AM05 run on ScAuSnS4 (Imma) (remark: doubtful: it includes the strain energy of another functional's geometry) finished: formation energy per atom = -0.84 eV per atom
LDA run on ZrNb5Ir2 (#115) (remark: doubtful: it includes the strain energy of another functional's geometry) finished: formation energy per atom = -0.41 eV per atom
MACE-MPA-0 (machine-learned potential) run on ZrNi2In5 (I4/mmm) finished: formation energy per atom = -0.16 eV per atom
MACE-MPA-0 (machine-learned potential) run on BaAg2Si (#160) finished: formation energy per atom = -0.16 eV per atom